| Crystal | Space group | Case | Method | Remark | Result |
|---|---|---|---|---|---|
| NaLa2NS2 | P-3m1 | - | DD-r²SCANH with spin-orbit coupling | - | DD-r2SCANH minimum direct gap minus fundamental gap 0.09 eV |
| (130) C9 Mo2 Nb9 surface | P-1, triclinic | - | DFT (r2SCAN) | - | work function Φ 3.73 eV |
| (20-1) La3 Pd4 Zn7 surface | C2/m, monoclinic | - | DFT (r2SCAN) | - | work function Φ 3.59 eV |
| Ga3 Ni4 Sb1 | R3, rhombohedral | - | r²SCAN+rVV10 | - | average volume per atom 13.2 Å³ per atom |
| (21-30) C1 Si3 Ta2 Zr3 surface | P6_3/mcm, hexagonal | - | DFT (r2SCAN) | - | surface formation energy 2.39 J/m2 |
| Mo6RhGa | Pm-3 | - | DFT (r2SCAN) | - | bulk modulus B0 260 GPa |
| Ca2 Cu1 Ga3 P4 | R3m, rhombohedral | - | DFT (r2SCAN) | - | ε∞ (r2SCAN) 10.71 |
| O12 P2 Si1 Te1 Ti1 | P-1, triclinic | - | r²SCAN+U+rVV10 | - | modulus of rigidity 48 GPa; modulus of elasticity 114 GPa |
| Tl2TeO3 | Pban | - | DFT (r2SCAN) | - | calculated energy band gap 2.40 eV |
| Gd3 La1 | P6_3/mmc, hexagonal | - | r²SCAN+rVV10 | - | bulk modulus B0 34 GPa |
| (001) O11 S2 Si6 surface | C2, monoclinic | - | DFT (r2SCAN) | may be polar | surface formation energy 0.75 J/m2 |
| Nd3Y3Mg23 | R3m | - | DFT (r2SCAN) | 4f moments left out | net magnetic moment μ 0.00 μB per atom |
| Hf3AgTe | Cmcm | (010) surface, slab: large | learned potential, on a structure that it relaxed and DFT didn't | - | hydrogen adsorption energy predicted by a machine-learning interatomic potential on a structure optimised by the potential rather than by DFT -0.01 eV; chlorine adsorption energy predicted by a machine-learning interatomic potential on a structure optimised by the potential rather than by DFT -1.43 eV; E_ads(H) − E_ads(Cl) from an MLIP (MLIP-relaxed structure, no DFT relaxation) 1.43 eV |
| In2 Mg1 P4 S12 | P2, monoclinic | - | hybrid DFT (HSE06) | - | calculated energy band gap 2.21 eV |
| La2MgHfO6 | P21/c | - | DFT (r2SCAN) | - | static dielectric constant 26.6 |
| Cu3 Ir8 Si8 Ta5 Ti3 | Amm2, orthorhombic | - | DFT (r2SCAN) | - | ΔHf -0.71 eV atom⁻¹ |